According to PET-MAD-S 1.6 (machine-learned potential), In2C3N6 (R32) has an elastic constant C44 of 16.76 GPa, a highest zone-centre vibration of the computed cell of 2096 cm⁻¹, a Poisson's ratio (Hill average) of 0.367, a longitudinal speed of sound in a polycrystal of 5.508 km/s, a transverse speed of sound in a polycrystal of 2.523 km/s and an elastic Debye temperature of 348.5 K.

According to PET-OMat-S (machine-learned potential), rhombohedral CdPb3S5Sn (R3m) has an elastic constant C44 of 27.84 GPa, a Poisson's ratio (Hill average) of 0.337, a longitudinal speed of sound in a polycrystal of 3.528 km/s, a transverse speed of sound in a polycrystal of 1.749 km/s and an elastic Debye temperature of 199.1 K.